Crystal & Space group & System & Theory & Remark & Result \\
\hline
NiIr2La2 (100) surface & Immm & 4.3 Å film & MS0 & - & N(E) within ~0.2 eV of EF 0.857 states/eV per atom \\
PtAu3 & - & (110) film, about 8 Å thick ({100} on the underlying cubic axes) & r2SCAN & - & N(E) within ~0.2 eV of EF 0.392 states/eV per atom \\
VPt4 & I4/m & (100) surface, 9.2 Å film & r2SCAN & - & N(E) within ~0.2 eV of EF 0.799 states/eV per atom \\
HgPdLa & P-62m & - & PBEsol & - & N(E) within ~0.2 eV of EF 0.680 states/eV per atom \\
In2Au2La (100) surface & I4/mmm & 6.5 Å film & PBEsol & - & N(E) within ~0.2 eV of EF 0.650 states/eV per atom \\
Al6Co5Fe (010) surface & Cmmm & 6.0 Å film & PBEsol+SOC & - & N(E) within ~0.2 eV of EF 1.027 states/eV per atom; largest local spin magnetic moment μ_spin 1.678 Bohr magnetons; maximum absolute m_orb over all atomic sites 0.076 Bohr magnetons \\
InPd2Zr (110) surface & P4/mmm & 4.8 Å film & PBEsol & - & N(E) within ~0.2 eV of EF 0.867 states/eV per atom \\
Pt3CaSi (100) surface & I4mm & 4.0 Å film & PBEsol & doubtful & N(E) within ~0.2 eV of EF 0.200 states/eV per atom \\
VP4 (001) surface & C2/c & 10.8 Å film & LDA & - & N(E) within ~0.2 eV of EF 0.476 states/eV per atom \\
ZnPtSr (11-20) surface & P63/mmc & 8.7 Å film & PBEsol & doubtful & N(E) within ~0.2 eV of EF 0.394 states/eV per atom \\
Au4PtY5 (101) surface & P4/mmm & 10.4 Å film & PBEsol & - & N(E) within ~0.2 eV of EF 0.702 states/eV per atom \\
PdIrLa2 (110) surface & P4/mmm & 10.1 Å film & r²SCAN+SOC & - & N(E) within ~0.2 eV of EF 0.603 states/eV per atom \\
L21 CuNi2Sb (110) surface & - & 6.3 Å film & PBEsol & - & N(E) within ~0.2 eV of EF 0.609 states/eV per atom \\
NiCuLaGe2 (100) surface & P4/nmm & 6.3 Å film & HSE06 & - & N(E) within ~0.2 eV of EF 0.489 states/eV per atom \\
Y2SiS & I41/amd & (110) surface, 9.9 Å film & r²SCAN+SOC & - & N(E) within ~0.2 eV of EF 0.422 states/eV per atom \\
Co3Rh2 & R-3m & - & PBEsol & - & N(E) within ~0.2 eV of EF 1.349 states/eV per atom; spin polarization near the Fermi level -16.39 %; largest local spin magnetic moment μ_spin 1.800 Bohr magnetons \\